Calculated properties

Task: estimate the r2SCAN result for Fr2PdH4 (I4/mmm, tetragonal).
Answer: calculated minimum direct band gap 2.694 eV

Task: estimate the LDA result for Pb4H6Cl10Si4 (P-1) (at 1.5 GPa) (remark: doubtful).
Answer: harmonic mean of the directional hole effective masses 4.659 m_e